Computed values

free-standing (111) slab of polar orthorhombic (Pca21) Hf0.5Zr0.5O2 with 5 cation layers, P_s along c, interleaved Hf and Zr atomic layers, double-sided H2O adsorption, 5 per side per 45 Å² cell / r2SCAN+rVV10 (remark: not checked against measurements) / layer-resolved ECoN, cation layer 1 from the positive (P+) polar surface: 6.5 / layer-resolved ECoN, cation layer 2 from the positive (P+) polar surface: 6.5 / layer-resolved ECoN, cation layer 3 from the positive (P+) polar surface: 6.6 / layer-resolved ECoN, cation layer 4 from the positive (P+) polar surface: 6.6 / layer-resolved ECoN, cation layer 5 from the positive (P+) polar surface: 6.6
clean ruthenium (0001) surface, (benzene)(1,3-cyclohexadiene)ruthenium adsorbed on a full inhibitor layer of bis(dimethylamino)dimethylsilane (bound by SiMe2(NMe2)2 → SiC6H17N2* + ½ H2; 1.9 per nm²), less one molecule per cell,, 1.57 nm² periodic slab model / rev-vdW-DF2//r2SCAN+rVV10 (remark: not checked against measurements) / E_ads of the molecule (negative = bound): -1.63 eV
polar orthorhombic ZrO2, Si atom occupying an O lattice site (Si_O), 4a site, nearest neighbours 3 Zr + 1 O, d_avg = 2.23 Å / DFT-HSE06 / shortest Si–O bond length, q = +4: 1.68 Å / Si off-site displacement, q = +4: 1.74 Å / shortest Si–O bond length, q = +2: 1.72 Å / Si off-site displacement, q = +2: 1.16 Å / shortest Si–O bond length, q = 0: 1.78 Å / Si off-site displacement, q = 0: 0.93 Å
amorphous In-Ga oxide (In:Ga = 3:1), O atom (bonded to 4 In at 2.13 to 2.29 Å), defect-free, quenched sample 2 / r2SCAN with semicore states (remark: such values missed their lab check; a learned potential made the glass) / C_Q(¹⁷O): -2.56 MHz
(2×2) phase of fcc-site O on Ir(111) at 1/4 ML coverage, Hf atom (bonded to 4 Cl, and to O of the surface) of intact adsorbed HfCl4, surface coverage 0.98 nm⁻² / PBEsol ΔSCF on r2SCAN+rVV10 geometries (remark: not checked against measurements; less sure for a transition metal in a compound) / XPS chemical shift of Hf 4f7/2 vs. Hf bonded to 4 Cl in HfCl4(g) (adsorbate-free surface work function added): -2.28 eV
La2O3(0001) (hexagonal, hydroxylated, 10.0 OH/nm²), reaction OH* + aniline → NHPh* + H2O, in-plane cell area 1.20 nm², pressure of the gas 10 Pa / transition-state theory on optB88-vdW//r2SCAN+rVV10 (remark: r2SCAN+rVV10 missed its lab check on sticking probabilities; includes a rearrangement of the surface; the slab has a lower form; the surface has many forms, and lower ones may exist) / E_a(from adsorbed state, 250 °C) in the Arrhenius rate law: 0.29 eV / log k (base 10, k in s⁻¹) for the surface reaction from the adsorbed state at 250 °C: 9.8
CaAl2Ge2 (space group P-3m1), r2SCAN structure / LAK (remark: its Fermi surface is small, so slight doping could change this greatly) / product of bulk resistivity and electron mean free path for current along a, with constant mean free path: 573 ×10⁻¹⁶ Ω m² / product of bulk resistivity and electron mean free path for current along c, with constant mean free path: 1490 ×10⁻¹⁶ Ω m² / resistivity scaling figure of merit ρλ (constant-λ approximation, from orientation-averaged σ): 721 ×10⁻¹⁶ Ω m²
elementary step Mo(NH2)Br* → Mo(NH2)* + Br* on β-Mo2N(001) (Mo/N termination) / RPBE//rev-vdW-DF2 (remark: this method puts whole depositions too far uphill; the program warned about an electronic state) / Δ_rE for separately adsorbed species: 0.69 eV
gas-phase ion-pair formation e⁻ + SnH3Et → SnH3⁻ + C2H5⁺ + e⁻ / ωB97M-V//ωB97X-D3(BJ) (remark: not checked against measurements) / thermodynamic threshold energy at 0 K: 8.86 eV
gaseous [ZnCl(SH)]2 / PBE0-D3(BJ) / Zn-Cl bond distance, center to ligand: 2.110 Å / Zn-S bond distance, center to ligand: 2.339 Å / intrinsic atomic orbital partial charge on the central zinc: 1.30 e / Bader partial charge on the Zn centre: 1.02 e / spacing between the two central atoms: 2.966 Å
amorphous In-Ga-Zn-O (In:Ga:Zn = 2:1:2), Ga atom (bonded to 5 O at 1.86 to 2.15 Å), undefected host, quenched structure no. 2 / DFT-r2SCAN (remark: such values missed their lab check; a learned potential made the glass) / NQCC C_Q for Ga-71: 6.6 MHz / asymmetry η_Q of the quadrupole coupling tensor: 0.58
zinc-blende GaP (space group #216), S atom occupying a P lattice site (S_P), +1 charge state, 1 × 10²⁰ defects per cm³, at 300 K within the relaxation time approximation, excluding scattering by free carriers / HSE06 (partly with r2SCAN force constants) + T-matrix and Boltzmann transport (remark: the same calculation in r2SCAN missed its lab check on dopants that give free carriers; the defect's scattering is probably a little low) / cut-off frequency below which phonon modes account for 50% of the lattice heat conduction: 1.9 THz / cutoff phonon mean free path for 50% accumulation of κ_lat: 840 nm